{"compound": "reaction Rh(cod)(Cp)* → Rh(cyclo[CH2CH2CHCHCH2CHCHCH])(Cp)* + H* on Rh(211) precovered with 7.9 NH per nm²", "system": "1.78 nm² cell, cod: 1,5-cyclooctadiene", "method": "optB88-vdW//rev-vdW-DF2", "remark": "the same calculation in rev-vdW-DF2 missed its lab check on clean surfaces' barriers; it binds differently on the clean surface", "ETS(covered) − ETS(clean), both relative to the gas phase [eV]": 2.63}
{"compound": "decomposition of surface-bound CH3CH2I to surface-bound CH2CH2I and H on Mo(110) with 8.9 coadsorbed Cl atoms per nm²", "system": "slab cell with a surface area of 1.12 nm²", "method": "rev-vdW-DF2", "remark": "this method missed its lab check on clean surfaces' barriers; the barrier may be too high, as the path starts above the reactants' lowest state; the layer rearranges into a higher form than its reference, and a lower one may exist; the clean surface's value is doubtful; it binds differently on the clean surface", "ETS(covered) − ETS(clean), both relative to the gas phase [eV]": 2.76}
{"compound": "the reaction Ir(EtCp)(chd)* → Ir(EtCp)* + chd* on Ir(111) precovered with 7.4 O per nm²", "system": "1.61 nm² cell, chd: 1,3-cyclohexadiene", "method": "r2SCAN+rVV10//rev-vdW-DF2", "remark": "the same calculation in rev-vdW-DF2 missed its lab check on clean surfaces' barriers; the clean surface's value is doubtful; DFT didn't follow the whole path; it binds differently on the clean surface", "ETS(covered) − ETS(clean), both relative to the gas phase [eV]": 0.80}
{"compound": "(CH3)2NNH2* → N(CH3)2* + NH2* on CO/Ru(0001) (CO precoverage = 9.8 nm⁻²)", "system": "slab cell with a surface area of 1.02 nm²", "method": "RPBE//rev-vdW-DF2", "remark": "the layer rearranges into a higher form than its reference, and a lower one may exist", "ETS(covered) − ETS(clean), both relative to the gas phase [eV]": 2.15}